Relaxed structures from a DFT study of Mn at the coincidence interface of Mo(110) with N-terminated wurtzite AlN(000-1)

They can include metastable forms and reference structures, such as a clean host or a free molecule. Learned potentials proposed many of the starting structures, and made any amorphous part.

A periodic cell (Al40MnMo71N40, net moment 3.1 μB), relaxed in r2SCAN with the first 32 atoms held:
152
Lattice="-2.7286 7.7175 0 -10.9142 0 0 -1.0442 -0.6612 23.7837" pbc="T T T"
N -10.884 4.419 20.343
N -5.427 4.419 20.343
N -8.123 -0.19 20.369
N -2.667 -0.19 20.369
N -10.875 1.337 20.422
N -5.418 1.337 20.422
N -8.164 2.907 20.392
N -2.707 2.907 20.392
N -13.583 5.993 20.377
N -8.126 5.993 20.377
Al -9.059 1.349 21.027
Al -3.602 1.349 21.027
Al -11.819 2.879 21.017
Al -6.362 2.879 21.017
Al -9.093 4.477 21.002
Al -3.636 4.477 21.002
Al -11.752 5.965 21.004
Al -6.295 5.965 21.004
Al -11.789 -0.212 21.061
Al -6.333 -0.212 21.061
Mo -10.664 1.088 23.52
Mo -5.207 1.088 23.52
Mo -7.94 1.014 23.633
Mo -2.483 1.014 23.633
Mo -8.805 3.602 23.628
Mo -3.348 3.602 23.628
Mo -9.786 6.134 23.608
Mo -4.329 6.134 23.608
Mo -11.526 3.683 23.651
Mo -6.069 3.683 23.651
Mo -12.526 6.201 23.652
Mo -7.07 6.201 23.652
Mo -10.528 0.434 2.021
Mo -7.811 0.43 1.998
Mo -5.072 0.433 2.018
Mo -2.355 0.43 2.001
Mo -11.42 2.987 2.008
Mo -8.708 2.985 2.017
Mo -5.96 2.988 2.01
Mo -3.251 2.985 2.02
Mo -12.351 5.563 2.034
Mo -9.61 5.577 2.04
Mo -6.894 5.563 2.03
Mo -4.149 5.579 2.036
Mo -9.619 1.706 4.248
Mo -4.156 1.704 4.24
Mo -7.798 4.279 4.246
Mo -2.341 4.281 4.247
Mo -11.438 6.857 4.249
Mo -8.713 6.859 4.247
Mo -3.257 6.859 4.243
Mo -6.889 1.709 4.254
Mo -1.43 1.709 4.252
Mo -10.522 4.275 4.257
Mo -5.068 4.278 4.254
Mo -5.978 6.853 4.257
Mo -10.526 0.424 6.483
Mo -7.799 0.422 6.482
Mo -5.072 0.42 6.485
Mo -2.343 0.419 6.479
Mo -11.458 3.005 6.48
Mo -8.704 2.994 6.487
Mo -5.98 2.992 6.456
Mo -3.256 2.984 6.462
Mo -12.344 5.568 6.456
Mo -9.623 5.566 6.48
Mo -6.888 5.559 6.472
Mo -4.146 5.555 6.5
Mo -9.652 1.713 8.7
Mo -6.927 1.692 8.725
Mo -4.166 1.724 8.69
Mo -1.464 1.681 8.714
Mo -10.509 4.291 8.697
Mo -7.796 4.272 8.679
Mo -5.06 4.279 8.698
Mn -2.328 4.255 8.684
Mo -11.435 6.846 8.726
Mo -8.681 6.84 8.709
Mo -3.232 6.841 8.702
Mo -5.96 6.857 8.726
Mo -4.066 5.457 10.831
Mo -10.599 0.378 10.884
Mo -5.144 0.388 10.882
Mo -2.287 0.447 10.867
Mo -7.748 0.456 10.86
Mo -3.371 2.919 10.918
Mo -11.59 3.016 10.883
Mo -8.844 2.965 10.896
Mo -6.094 2.994 10.902
Mo -9.562 5.48 10.889
Mo -12.207 5.586 10.884
Mo -6.736 5.593 10.884
N -9.03 1.35 12.748
N -3.574 1.354 12.747
N -6.367 -0.166 12.819
N -0.908 -0.152 12.829
N -9.082 4.417 12.868
N -3.62 4.42 12.868
N -11.772 2.909 13.025
N -6.313 2.905 13.026
N -11.828 5.967 12.999
N -6.377 5.961 13.005
Al -8.169 -0.205 13.502
Al -2.709 -0.208 13.499
Al -10.866 1.375 13.488
Al -5.409 1.368 13.488
Al -8.107 2.9 13.524
Al -2.648 2.906 13.53
Al -10.878 4.44 13.52
Al -5.413 4.441 13.517
Al -13.633 5.984 13.471
Al -8.174 5.977 13.482
N -8.141 -0.172 15.384
N -2.685 -0.173 15.383
N -10.848 1.343 15.381
N -5.392 1.339 15.379
N -8.151 2.895 15.402
N -2.694 2.894 15.406
N -10.863 4.446 15.422
N -5.404 4.444 15.42
N -13.622 5.991 15.376
N -8.168 5.989 15.38
Al -6.335 -0.187 15.993
Al -0.877 -0.186 15.99
Al -9.064 1.356 16.014
Al -3.607 1.355 16.014
Al -11.784 2.891 15.986
Al -6.327 2.891 15.983
Al -9.068 4.447 16.005
Al -3.609 4.449 16.003
Al -11.803 5.989 15.972
Al -6.345 5.988 15.971
N -11.797 -0.185 17.877
N -6.34 -0.185 17.879
N -9.077 1.355 17.9
N -3.62 1.355 17.9
N -11.805 2.881 17.884
N -6.348 2.88 17.882
N -9.066 4.446 17.89
N -3.609 4.447 17.889
N -11.802 5.992 17.867
N -6.344 5.991 17.866
Al -8.143 -0.19 18.485
Al -2.686 -0.191 18.484
Al -10.881 1.346 18.508
Al -5.424 1.346 18.508
Al -8.155 2.902 18.496
Al -2.698 2.903 18.495
Al -10.885 4.437 18.462
Al -5.428 4.437 18.461
Al -13.601 5.993 18.486
Al -8.143 5.992 18.486

A slab (Al40MnMo72N40, net moment 7.2 μB), relaxed in r2SCAN with the first 32 atoms held:
153
Lattice="-2.7286 7.7175 0 -10.9142 0 0 0 0 34.56" pbc="T T F"
N -8.164 2.907 13.831
N -2.707 2.907 13.831
N -10.884 4.419 13.782
N -5.427 4.419 13.782
N -8.126 5.993 13.817
N -2.669 5.993 13.817
N -10.852 7.528 13.809
N -5.396 7.528 13.809
N -10.875 1.337 13.861
N -5.418 1.337 13.861
Al -9.093 4.477 14.441
Al -3.636 4.477 14.441
Al -11.752 5.965 14.443
Al -6.295 5.965 14.443
Al -9.059 1.349 14.467
Al -3.602 1.349 14.467
Al -11.819 2.879 14.457
Al -6.362 2.879 14.457
Al -9.062 7.506 14.5
Al -3.604 7.506 14.5
Mo -10.664 1.088 16.959
Mo -5.207 1.088 16.959
Mo -9.786 6.134 17.048
Mo -4.329 6.134 17.048
Mo -7.94 1.014 17.072
Mo -2.483 1.014 17.072
Mo -8.805 3.602 17.067
Mo -3.348 3.602 17.067
Mo -11.526 3.683 17.09
Mo -6.069 3.683 17.09
Mo -12.526 6.201 17.091
Mo -7.07 6.201 17.091
Mn -9.999 2.898 5.173
N -9.123 1.454 6.382
N -11.695 2.918 6.389
N -9.129 4.373 6.384
N -3.588 4.436 6.504
N -9.092 7.529 6.471
N -3.59 1.365 6.6
N -6.336 2.889 6.645
N -11.812 6.034 6.645
N -6.371 5.961 6.607
N -3.63 7.532 6.555
Al -5.435 1.281 6.944
Al -2.606 2.956 6.862
Al -8.254 5.965 6.853
Al -2.761 5.994 6.929
Al -10.867 7.644 6.856
Al -10.912 1.305 7.016
Al -8.158 2.914 7.042
Al -5.334 4.428 6.956
Al -5.374 7.515 6.973
Al -10.885 4.467 7.055
N -8.153 5.956 8.841
N -10.867 1.363 8.928
N -5.401 1.362 8.886
N -8.142 2.896 8.933
N -2.656 2.873 8.855
N -10.873 4.449 8.943
N -5.424 4.433 8.899
N -2.672 5.98 8.904
N -5.442 7.517 8.907
N -10.896 7.551 8.853
Al -3.602 1.36 9.431
Al -6.331 2.888 9.449
Al -3.589 4.426 9.378
Al -11.8 6.011 9.437
Al -6.363 5.974 9.423
Al -9.074 7.517 9.354
Al -3.611 7.52 9.402
Al -9.075 1.351 9.455
Al -11.796 2.889 9.455
Al -9.062 4.446 9.455
N -3.614 4.437 11.329
N -6.349 5.981 11.344
N -9.069 7.525 11.312
N -3.617 7.525 11.34
N -9.076 1.354 11.375
N -3.619 1.355 11.36
N -11.811 2.885 11.373
N -6.348 2.879 11.366
N -9.071 4.446 11.364
N -11.796 5.995 11.354
Al -10.885 1.338 11.909
Al -5.423 1.335 11.902
Al -8.157 2.901 11.911
Al -2.706 2.902 11.907
Al -10.887 4.438 11.884
Al -5.422 4.433 11.876
Al -8.148 5.995 11.897
Al -2.692 5.986 11.883
Al -10.863 7.53 11.897
Al -5.414 7.525 11.889
Mo -9.751 2.329 19.231
Mo -7.005 2.326 19.226
Mo -4.294 2.329 19.231
Mo -1.548 2.326 19.226
Mo -7.939 4.907 19.246
Mo -2.482 4.907 19.246
Mo -11.582 7.489 19.214
Mo -8.84 7.492 19.232
Mo -6.125 7.489 19.214
Mo -3.383 7.492 19.231
Mo -10.651 4.918 19.254
Mo -5.194 4.918 19.253
Mo -10.658 1.05 21.461
Mo -5.201 1.05 21.461
Mo -7.93 1.052 21.461
Mo -2.473 1.052 21.461
Mo -11.569 3.624 21.466
Mo -8.837 3.618 21.464
Mo -6.112 3.624 21.466
Mo -3.38 3.618 21.464
Mo -12.481 6.197 21.467
Mo -9.754 6.201 21.463
Mo -7.024 6.197 21.467
Mo -4.296 6.201 21.463
Mo -9.748 2.339 23.698
Mo -7.021 2.336 23.695
Mo -4.291 2.339 23.698
Mo -1.564 2.336 23.695
Mo -10.659 4.907 23.699
Mo -7.932 4.913 23.697
Mo -5.202 4.907 23.699
Mo -2.474 4.913 23.697
Mo -11.569 7.484 23.696
Mo -8.842 7.484 23.696
Mo -6.112 7.484 23.696
Mo -3.385 7.484 23.696
Mo -10.66 1.052 25.938
Mo -7.931 1.051 25.939
Mo -5.203 1.052 25.938
Mo -2.474 1.051 25.939
Mo -11.569 3.626 25.938
Mo -8.84 3.622 25.938
Mo -6.112 3.626 25.938
Mo -3.383 3.622 25.938
Mo -12.479 6.196 25.937
Mo -9.75 6.197 25.939
Mo -7.022 6.196 25.937
Mo -4.293 6.197 25.939
Mo -9.751 2.34 28.063
Mo -7.021 2.338 28.063
Mo -4.293 2.34 28.063
Mo -1.564 2.338 28.063
Mo -10.659 4.909 28.063
Mo -7.931 4.911 28.064
Mo -5.202 4.909 28.063
Mo -2.474 4.911 28.064
Mo -11.57 7.483 28.063
Mo -8.84 7.481 28.063
Mo -6.113 7.483 28.063
Mo -3.383 7.481 28.063

A slab (Al40MnMo72N40, net moment 9.1 μB), relaxed in r2SCAN with the first 32 atoms held:
153
Lattice="-2.7286 7.7175 0 -10.9142 0 0 0 0 34.56" pbc="T T F"
N -8.164 2.907 13.831
N -2.707 2.907 13.831
N -10.884 4.419 13.782
N -5.427 4.419 13.782
N -8.126 5.993 13.817
N -2.669 5.993 13.817
N -10.852 7.528 13.809
N -5.396 7.528 13.809
N -10.875 1.337 13.861
N -5.418 1.337 13.861
Al -9.093 4.477 14.441
Al -3.636 4.477 14.441
Al -11.752 5.965 14.443
Al -6.295 5.965 14.443
Al -9.059 1.349 14.467
Al -3.602 1.349 14.467
Al -11.819 2.879 14.457
Al -6.362 2.879 14.457
Al -9.062 7.506 14.5
Al -3.604 7.506 14.5
Mo -10.664 1.088 16.959
Mo -5.207 1.088 16.959
Mo -9.786 6.134 17.048
Mo -4.329 6.134 17.048
Mo -7.94 1.014 17.072
Mo -2.483 1.014 17.072
Mo -8.805 3.602 17.067
Mo -3.348 3.602 17.067
Mo -11.526 3.683 17.09
Mo -6.069 3.683 17.09
Mo -12.526 6.201 17.091
Mo -7.07 6.201 17.091
Mn -7.253 1.35 5.19
N -8.966 1.355 6.383
N -6.401 2.814 6.382
N -9.133 7.612 6.39
N -3.614 1.337 6.542
N -3.596 7.522 6.525
N -11.774 2.876 6.611
N -3.644 4.409 6.608
N -9.085 4.469 6.562
N -11.82 5.971 6.622
N -6.367 5.979 6.591
Al -10.782 1.298 6.861
Al -5.498 4.344 6.898
Al -8.24 6.041 6.877
Al -5.384 7.565 6.927
Al -5.365 1.346 7.005
Al -2.704 2.827 6.969
Al -8.189 2.959 7.014
Al -10.847 4.464 6.971
Al -2.704 5.998 6.956
Al -10.902 7.498 7.039
N -10.845 1.359 8.849
N -5.421 1.357 8.92
N -8.141 2.898 8.927
N -2.675 2.899 8.906
N -10.881 4.429 8.924
N -5.432 4.419 8.852
N -8.141 6.021 8.859
N -2.701 5.966 8.903
N -10.874 7.53 8.941
N -5.41 7.513 8.892
Al -3.608 1.341 9.409
Al -11.784 2.881 9.435
Al -6.346 2.883 9.449
Al -3.621 4.433 9.428
Al -9.06 4.463 9.395
Al -11.808 5.973 9.427
Al -6.342 5.984 9.407
Al -9.062 7.537 9.45
Al -3.603 7.533 9.388
Al -9.066 1.362 9.453
N -3.624 4.44 11.348
N -9.07 4.455 11.339
N -6.341 5.98 11.335
N -3.606 7.532 11.33
N -9.081 1.357 11.374
N -3.617 1.351 11.354
N -11.806 2.876 11.362
N -6.35 2.886 11.368
N -11.805 5.983 11.352
N -9.067 7.529 11.362
Al -10.882 1.34 11.917
Al -5.417 1.345 11.91
Al -8.163 2.91 11.9
Al -2.702 2.897 11.899
Al -10.882 4.433 11.873
Al -5.43 4.434 11.888
Al -8.142 5.989 11.897
Al -2.693 5.989 11.888
Al -10.873 7.525 11.896
Al -5.409 7.526 11.882
Mo -9.751 2.329 19.231
Mo -7.005 2.326 19.226
Mo -4.294 2.329 19.231
Mo -1.548 2.326 19.226
Mo -7.94 4.907 19.246
Mo -2.482 4.907 19.246
Mo -11.582 7.489 19.214
Mo -8.84 7.492 19.231
Mo -6.125 7.489 19.214
Mo -3.383 7.492 19.231
Mo -10.651 4.918 19.253
Mo -5.194 4.918 19.253
Mo -10.658 1.05 21.461
Mo -5.201 1.05 21.461
Mo -7.93 1.052 21.461
Mo -2.473 1.052 21.461
Mo -11.569 3.624 21.466
Mo -8.837 3.618 21.464
Mo -6.112 3.624 21.466
Mo -3.38 3.618 21.464
Mo -12.481 6.197 21.467
Mo -9.754 6.201 21.463
Mo -7.024 6.197 21.467
Mo -4.296 6.201 21.463
Mo -9.748 2.339 23.698
Mo -7.021 2.336 23.695
Mo -4.291 2.339 23.697
Mo -1.564 2.336 23.695
Mo -10.659 4.907 23.699
Mo -7.932 4.913 23.697
Mo -5.202 4.907 23.699
Mo -2.475 4.913 23.697
Mo -11.569 7.484 23.696
Mo -8.842 7.484 23.696
Mo -6.112 7.484 23.696
Mo -3.385 7.484 23.696
Mo -10.66 1.052 25.938
Mo -7.931 1.051 25.939
Mo -5.203 1.052 25.938
Mo -2.474 1.051 25.939
Mo -11.569 3.626 25.938
Mo -8.84 3.622 25.938
Mo -6.112 3.626 25.938
Mo -3.383 3.622 25.938
Mo -12.479 6.196 25.937
Mo -9.75 6.197 25.939
Mo -7.022 6.196 25.937
Mo -4.293 6.197 25.939
Mo -9.751 2.34 28.063
Mo -7.021 2.338 28.063
Mo -4.293 2.34 28.063
Mo -1.564 2.338 28.063
Mo -10.659 4.909 28.063
Mo -7.931 4.911 28.064
Mo -5.202 4.909 28.063
Mo -2.474 4.911 28.064
Mo -11.57 7.483 28.063
Mo -8.84 7.481 28.063
Mo -6.113 7.483 28.063
Mo -3.383 7.481 28.063

A slab (Al40MnMo71N40, net moment 9.9 μB), relaxed in r2SCAN with the first 32 atoms held:
152
Lattice="-2.7286 7.7175 0 -10.9142 0 0 0 0 34.56" pbc="T T F"
N -8.164 2.907 13.831
N -2.707 2.907 13.831
N -10.884 4.419 13.782
N -5.427 4.419 13.782
N -8.126 5.993 13.817
N -2.669 5.993 13.817
N -10.852 7.528 13.809
N -5.396 7.528 13.809
N -10.875 1.337 13.861
N -5.418 1.337 13.861
Al -9.093 4.477 14.441
Al -3.636 4.477 14.441
Al -11.752 5.965 14.443
Al -6.295 5.965 14.443
Al -9.059 1.349 14.467
Al -3.602 1.349 14.467
Al -11.819 2.879 14.457
Al -6.362 2.879 14.457
Al -9.062 7.506 14.5
Al -3.604 7.506 14.5
Mo -10.664 1.088 16.959
Mo -5.207 1.088 16.959
Mo -9.786 6.134 17.048
Mo -4.329 6.134 17.048
Mo -7.94 1.014 17.072
Mo -2.483 1.014 17.072
Mo -8.805 3.602 17.067
Mo -3.348 3.602 17.067
Mo -11.526 3.683 17.09
Mo -6.069 3.683 17.09
Mo -12.526 6.201 17.091
Mo -7.07 6.201 17.091
N -11.808 2.896 6.503
N -6.351 2.896 6.503
N -9.079 7.528 6.5
N -3.622 7.529 6.5
N -9.083 1.353 6.619
N -3.626 1.353 6.619
N -9.078 4.442 6.627
N -3.621 4.442 6.627
N -11.805 5.981 6.627
N -6.347 5.981 6.627
Al -10.946 1.353 6.898
Al -5.489 1.353 6.898
Al -8.089 2.897 6.955
Al -2.632 2.896 6.955
Al -10.915 4.377 6.963
Al -5.458 4.377 6.963
Al -8.186 6.047 6.956
Al -2.729 6.047 6.955
Al -10.816 7.528 6.954
Al -5.359 7.528 6.953
N -10.86 1.353 8.888
N -5.403 1.353 8.888
N -8.158 2.894 8.901
N -2.701 2.894 8.901
N -10.865 4.452 8.907
N -5.407 4.452 8.907
N -8.134 5.968 8.897
N -2.677 5.968 8.897
N -10.886 7.531 8.899
N -5.429 7.531 8.899
Al -9.081 1.354 9.442
Al -3.623 1.354 9.442
Al -11.793 2.887 9.399
Al -6.336 2.887 9.399
Al -9.064 4.439 9.443
Al -3.607 4.439 9.443
Al -11.794 5.987 9.441
Al -6.337 5.987 9.441
Al -9.06 7.532 9.393
Al -3.603 7.532 9.393
N -11.809 2.884 11.345
N -6.352 2.884 11.345
N -9.069 7.527 11.333
N -3.612 7.527 11.333
N -9.077 1.354 11.369
N -3.62 1.354 11.369
N -9.072 4.445 11.358
N -3.615 4.445 11.358
N -11.799 5.987 11.354
N -6.342 5.987 11.354
Al -10.883 1.344 11.902
Al -5.426 1.344 11.902
Al -8.156 2.901 11.903
Al -2.699 2.901 11.903
Al -10.887 4.431 11.88
Al -5.429 4.431 11.88
Al -8.147 5.993 11.896
Al -2.69 5.993 11.896
Al -10.867 7.529 11.895
Al -5.41 7.529 11.895
Mo -9.751 2.327 19.228
Mo -7.004 2.327 19.228
Mo -4.294 2.329 19.229
Mo -1.546 2.328 19.226
Mo -7.94 4.907 19.249
Mo -2.484 4.907 19.246
Mo -11.583 7.487 19.215
Mo -8.84 7.492 19.231
Mo -6.125 7.491 19.215
Mo -3.383 7.493 19.234
Mo -10.652 4.918 19.251
Mo -5.195 4.92 19.25
Mo -10.658 1.049 21.46
Mo -5.202 1.048 21.467
Mo -7.93 1.053 21.46
Mo -2.479 1.053 21.462
Mo -11.569 3.622 21.461
Mo -8.842 3.621 21.466
Mo -6.107 3.622 21.469
Mo -3.381 3.621 21.458
Mo -12.476 6.197 21.468
Mo -9.753 6.203 21.468
Mo -7.024 6.197 21.467
Mo -4.297 6.202 21.462
Mo -9.745 2.34 23.701
Mo -7.024 2.337 23.689
Mo -4.292 2.335 23.703
Mo -1.563 2.341 23.691
Mo -10.66 4.912 23.704
Mo -7.929 4.914 23.692
Mo -5.206 4.908 23.703
Mo -2.475 4.91 23.693
Mo -11.571 7.486 23.696
Mo -8.842 7.484 23.694
Mo -6.11 7.483 23.697
Mo -3.385 7.484 23.686
Mo -2.462 1.045 25.94
Mo -10.664 1.058 25.925
Mo -5.201 1.068 25.915
Mo -11.571 3.627 25.94
Mo -8.833 3.618 25.927
Mo -6.119 3.631 25.926
Mo -3.381 3.622 25.939
Mo -12.491 6.204 25.938
Mo -9.753 6.182 25.916
Mo -4.289 6.192 25.925
Mo -7.91 1.037 25.961
Mo -7.044 6.213 25.959
Mo -4.332 2.318 28.035
Mo -10.621 4.932 28.034
Mo -11.641 7.497 28.049
Mo -6.042 7.471 28.048
Mo -9.763 2.333 28.063
Mo -1.544 2.345 28.053
Mo -7.063 2.397 28.064
Mo -7.891 4.853 28.063
Mo -5.189 4.917 28.062
Mo -2.494 4.905 28.054
Mo -3.383 7.482 28.072
Mn -8.841 7.484 28.19

A slab (Al40MnMo71N40, net moment 9 μB), relaxed in r2SCAN with the first 32 atoms held:
152
Lattice="-2.7286 7.7175 0 -10.9142 0 0 0 0 34.56" pbc="T T F"
N -8.164 2.907 13.831
N -2.707 2.907 13.831
N -10.884 4.419 13.782
N -5.427 4.419 13.782
N -8.126 5.993 13.817
N -2.669 5.993 13.817
N -10.852 7.528 13.809
N -5.396 7.528 13.809
N -10.875 1.337 13.861
N -5.418 1.337 13.861
Al -9.093 4.477 14.441
Al -3.636 4.477 14.441
Al -11.752 5.965 14.443
Al -6.295 5.965 14.443
Al -9.059 1.349 14.467
Al -3.602 1.349 14.467
Al -11.819 2.879 14.457
Al -6.362 2.879 14.457
Al -9.062 7.506 14.5
Al -3.604 7.506 14.5
Mo -10.664 1.088 16.959
Mo -5.207 1.088 16.959
Mo -9.786 6.134 17.048
Mo -4.329 6.134 17.048
Mo -7.94 1.014 17.072
Mo -2.483 1.014 17.072
Mo -8.805 3.602 17.067
Mo -3.348 3.602 17.067
Mo -11.526 3.683 17.09
Mo -6.069 3.683 17.09
Mo -12.526 6.201 17.091
Mo -7.07 6.201 17.091
Mn -7.234 7.528 5.193
N -3.668 1.272 6.382
N -6.4 6.071 6.394
N -8.963 7.538 6.38
N -3.612 7.511 6.539
N -9.05 1.339 6.607
N -11.826 2.869 6.556
N -6.358 2.928 6.572
N -9.091 4.434 6.591
N -3.638 4.428 6.592
N -11.774 5.979 6.603
Al -10.914 1.317 6.936
Al -2.722 2.802 6.874
Al -5.509 4.501 6.884
Al -10.75 7.521 6.893
Al -5.446 1.421 7.015
Al -8.133 2.941 6.962
Al -10.865 4.376 6.961
Al -8.18 5.943 7.024
Al -2.706 6.021 6.962
Al -5.362 7.526 7.009
N -10.853 1.353 8.896
N -5.413 1.356 8.923
N -8.15 2.884 8.92
N -2.716 2.878 8.85
N -10.892 4.437 8.912
N -5.416 4.475 8.867
N -8.142 5.989 8.932
N -2.67 5.964 8.895
N -10.852 7.525 8.85
N -5.417 7.536 8.925
Al -9.062 1.346 9.435
Al -3.618 1.35 9.45
Al -11.815 2.883 9.398
Al -6.337 2.912 9.402
Al -9.076 4.433 9.416
Al -3.613 4.431 9.412
Al -11.787 5.985 9.427
Al -6.336 5.998 9.447
Al -9.056 7.533 9.448
Al -3.599 7.524 9.403
N -11.817 2.879 11.344
N -6.348 2.893 11.349
N -3.615 4.441 11.341
N -11.795 5.992 11.345
N -3.606 7.525 11.338
N -9.074 1.346 11.363
N -3.62 1.357 11.372
N -9.077 4.442 11.35
N -6.341 5.987 11.36
N -9.073 7.532 11.358
Al -10.881 1.343 11.899
Al -5.426 1.353 11.908
Al -8.157 2.902 11.893
Al -2.703 2.902 11.906
Al -10.888 4.429 11.872
Al -5.426 4.434 11.882
Al -8.148 5.986 11.895
Al -2.687 5.988 11.889
Al -10.87 7.528 11.907
Al -5.407 7.529 11.893
Mo -9.751 2.327 19.229
Mo -7.004 2.327 19.229
Mo -4.293 2.329 19.23
Mo -1.546 2.327 19.227
Mo -7.941 4.906 19.249
Mo -2.484 4.907 19.247
Mo -11.581 7.488 19.214
Mo -8.84 7.492 19.231
Mo -6.127 7.49 19.214
Mo -3.384 7.492 19.236
Mo -10.653 4.918 19.252
Mo -5.196 4.92 19.251
Mo -10.656 1.047 21.459
Mo -7.929 1.05 21.46
Mo -5.203 1.048 21.468
Mo -2.48 1.057 21.465
Mo -11.567 3.621 21.459
Mo -8.843 3.622 21.468
Mo -6.107 3.62 21.471
Mo -3.383 3.622 21.456
Mo -12.476 6.192 21.471
Mo -9.753 6.203 21.469
Mo -7.026 6.2 21.466
Mo -4.3 6.204 21.46
Mo -9.747 2.341 23.697
Mo -7.025 2.335 23.69
Mo -4.297 2.326 23.713
Mo -1.564 2.34 23.679
Mo -10.655 4.92 23.714
Mo -7.929 4.914 23.693
Mo -5.205 4.905 23.699
Mo -2.475 4.91 23.682
Mo -11.568 7.487 23.697
Mo -8.843 7.483 23.71
Mo -6.114 7.481 23.698
Mo -3.385 7.484 23.682
Mo -7.909 1.034 25.946
Mo -2.46 1.043 25.94
Mo -10.663 1.056 25.916
Mo -11.566 3.634 25.941
Mo -8.83 3.62 25.917
Mo -6.124 3.629 25.916
Mo -3.388 3.614 25.94
Mo -12.495 6.204 25.938
Mo -7.046 6.214 25.943
Mo -4.291 6.193 25.917
Mo -5.216 1.054 25.951
Mo -9.739 6.196 25.953
Mo -4.278 2.387 28.007
Mo -10.677 4.862 28.006
Mo -11.632 7.454 28.014
Mo -6.055 7.514 28.012
Mo -9.744 2.296 28.056
Mo -1.528 2.336 28.051
Mo -7.087 2.434 28.055
Mo -7.868 4.813 28.054
Mo -2.513 4.912 28.052
Mo -5.21 4.952 28.055
Mo -3.383 7.481 28.068

A slab (Al40MnMo72N40, net moment 0.7 μB), relaxed in r2SCAN with the first 32 atoms held:
153
Lattice="-2.7286 7.7175 0 -10.9142 0 0 0 0 34.56" pbc="T T F"
N -8.164 2.907 13.831
N -2.707 2.907 13.831
N -10.884 4.419 13.782
N -5.427 4.419 13.782
N -8.126 5.993 13.817
N -2.669 5.993 13.817
N -10.852 7.528 13.809
N -5.396 7.528 13.809
N -10.875 1.337 13.861
N -5.418 1.337 13.861
Al -9.093 4.477 14.441
Al -3.636 4.477 14.441
Al -11.752 5.965 14.443
Al -6.295 5.965 14.443
Al -9.059 1.349 14.467
Al -3.602 1.349 14.467
Al -11.819 2.879 14.457
Al -6.362 2.879 14.457
Al -9.062 7.506 14.5
Al -3.604 7.506 14.5
Mo -10.664 1.088 16.959
Mo -5.207 1.088 16.959
Mo -9.786 6.134 17.048
Mo -4.329 6.134 17.048
Mo -7.94 1.014 17.072
Mo -2.483 1.014 17.072
Mo -8.805 3.602 17.067
Mo -3.348 3.602 17.067
Mo -11.526 3.683 17.09
Mo -6.069 3.683 17.09
Mo -12.526 6.201 17.091
Mo -7.07 6.201 17.091
Mn -9.994 2.897 5.176
N -9.123 1.453 6.385
N -11.694 2.918 6.387
N -9.13 4.373 6.386
N -3.588 4.436 6.506
N -9.093 7.529 6.473
N -3.59 1.365 6.6
N -6.336 2.889 6.639
N -11.813 6.034 6.644
N -6.371 5.961 6.607
N -3.63 7.532 6.555
Al -5.436 1.283 6.942
Al -2.605 2.954 6.862
Al -8.253 5.965 6.854
Al -2.76 5.994 6.931
Al -10.868 7.643 6.857
Al -10.912 1.306 7.017
Al -8.155 2.914 7.041
Al -5.336 4.427 6.954
Al -5.376 7.516 6.972
Al -10.886 4.468 7.054
N -8.153 5.955 8.841
N -10.868 1.363 8.928
N -5.401 1.362 8.885
N -8.142 2.896 8.933
N -2.655 2.874 8.854
N -10.873 4.449 8.942
N -5.423 4.433 8.899
N -2.673 5.981 8.904
N -5.441 7.517 8.906
N -10.896 7.551 8.853
Al -3.602 1.36 9.43
Al -6.331 2.887 9.448
Al -3.59 4.426 9.378
Al -11.8 6.011 9.437
Al -6.362 5.974 9.422
Al -9.073 7.517 9.354
Al -3.611 7.52 9.405
Al -9.075 1.351 9.455
Al -11.796 2.889 9.455
Al -9.062 4.446 9.455
N -3.614 4.437 11.328
N -6.349 5.981 11.344
N -9.069 7.524 11.312
N -3.617 7.525 11.341
N -9.076 1.354 11.375
N -3.619 1.355 11.359
N -11.811 2.885 11.373
N -6.348 2.879 11.366
N -9.071 4.446 11.363
N -11.796 5.995 11.354
Al -10.885 1.338 11.91
Al -5.423 1.335 11.902
Al -8.157 2.901 11.911
Al -2.706 2.902 11.907
Al -10.887 4.438 11.884
Al -5.422 4.433 11.876
Al -8.148 5.994 11.897
Al -2.692 5.986 11.884
Al -10.863 7.53 11.897
Al -5.415 7.525 11.889
Mo -9.752 2.329 19.231
Mo -7.005 2.326 19.226
Mo -4.294 2.329 19.231
Mo -1.548 2.326 19.226
Mo -7.939 4.907 19.246
Mo -2.482 4.907 19.246
Mo -11.582 7.488 19.214
Mo -8.84 7.492 19.232
Mo -6.125 7.489 19.214
Mo -3.383 7.492 19.231
Mo -10.651 4.918 19.254
Mo -5.194 4.918 19.254
Mo -10.658 1.05 21.461
Mo -5.201 1.05 21.461
Mo -7.93 1.052 21.461
Mo -2.473 1.052 21.461
Mo -11.569 3.624 21.466
Mo -8.837 3.618 21.464
Mo -6.112 3.624 21.466
Mo -3.38 3.618 21.464
Mo -12.481 6.197 21.467
Mo -9.754 6.201 21.463
Mo -7.024 6.197 21.467
Mo -4.296 6.201 21.463
Mo -9.748 2.339 23.698
Mo -7.021 2.336 23.695
Mo -4.291 2.339 23.698
Mo -1.564 2.336 23.695
Mo -10.659 4.907 23.699
Mo -7.932 4.913 23.697
Mo -5.202 4.907 23.699
Mo -2.474 4.913 23.697
Mo -11.569 7.484 23.696
Mo -8.842 7.484 23.696
Mo -6.112 7.484 23.696
Mo -3.385 7.484 23.696
Mo -10.66 1.052 25.938
Mo -7.931 1.051 25.939
Mo -5.203 1.052 25.938
Mo -2.474 1.051 25.939
Mo -11.569 3.626 25.938
Mo -8.84 3.622 25.938
Mo -6.112 3.626 25.938
Mo -3.383 3.622 25.938
Mo -12.479 6.196 25.937
Mo -9.75 6.197 25.939
Mo -7.022 6.196 25.937
Mo -4.293 6.197 25.939
Mo -9.751 2.34 28.063
Mo -7.021 2.338 28.063
Mo -4.293 2.34 28.063
Mo -1.564 2.338 28.063
Mo -10.659 4.909 28.063
Mo -7.931 4.911 28.064
Mo -5.202 4.909 28.063
Mo -2.474 4.911 28.064
Mo -11.57 7.483 28.063
Mo -8.84 7.481 28.063
Mo -6.113 7.483 28.063
Mo -3.383 7.481 28.063
